According to r2SCAN+rVV10, a sheet of TaSnSSe3 in Pm (1 layer) has a DOS within ~0.2 eV of E<sub>F</sub> of 0.394 states/eV per atom.